DFT results

trigonal ScHfIrPtSb2 (P3m1) was studied in r2SCAN+rVV10, where its average volume per atom equals 20.9 Å^3/atom.
tetragonal TiMnCo4Ge2 (I41/amd) was studied in r2SCAN, where its average volume per atom equals 11.9 Å^3/atom.
rhombohedral NaCaLa6Al12Th8Si12O20 (R-3m) was studied in r2SCAN, where its average volume per atom equals 18.1 Å^3/atom.
V2GaN MAX phase was studied in r2SCAN, where its average volume per atom equals 11.7 Å^3/atom.
Within r2SCAN, rhombohedral BiSbS3 (R3m) is found to have an average volume per atom of 26.4 Å^3/atom.
Within r2SCAN+U, rhombohedral Mg2Cr3VO8 (R-3m) is found to have an average volume per atom of 10.5 Å^3/atom.
Within r2SCAN+U, Ag4Ni2TeO7 (C2) is found to have an average volume per atom of 13.8 Å^3/atom.
Within r2SCAN, BiCdIn2O6 (R3) is found to have an average volume per atom of 13.7 Å^3/atom.